Calculated properties

- Ni6SnTeSe in I4mm, (100) surface, 3.7 Å film: GGA-PBEsol surface energy 1.4 J/m2
- (110) Mg2STe surface in I-42d, thickness t = 6.4 Å: TPSS (remark: doubtful: it includes the strain energy of another functional's geometry) surface energy 0.4 J/m2
- (100) Mo2CoNi surface in I4/mmm, thickness t = 7.4 Å: DFT-LDA (remark: doubtful: it includes the strain energy of another functional's geometry) surface energy 3.2 J/m2
- (100) Pt4Cu3Sn surface in I4/mmm, thickness t = 10.0 Å: BEEF-vdW (remark: doubtful: it includes the strain energy of another functional's geometry) surface energy 1.5 J/m2
- (110) monoclinic V6C5 surface in C2/m, thickness t = 4.2 Å: GGA-PBEsol surface energy 3.3 J/m2
- (11-20) FeCo3Pd2 surface in P3m1, thickness t = 3.9 Å: PET-OMat-S (machine-learned potential) surface energy 1.9 J/m2
- (100) Mg3Si2 surface in P43212, thickness t = 10.4 Å: PET-MAD-S 1.6 (machine-learned potential) surface energy 0.7 J/m2
- (10-10) Sc3MnAl3Si2 surface in P-62m, thickness t = 22.8 Å: GGA-PBEsol (remark: not the ground state) surface energy 1.7 J/m2
- Pd2Sn in Pnma, (010) surface, 8.7 Å film: GGA-PBEsol surface energy 1.3 J/m2
- Pd5Se2 in C2/c, (001) surface, 10.9 Å film: GGA-PBEsol surface energy 0.9 J/m2
- (110) V3W5 surface in P4/mmm, thickness t = 4.4 Å: HSE (remark: doubtful: it includes the strain energy of another functional's geometry) surface energy 3.5 J/m2
- (100) CsHO surface in Pnma, thickness t = 8.8 Å: r²SCAN+rVV10 surface energy 0.4 J/m2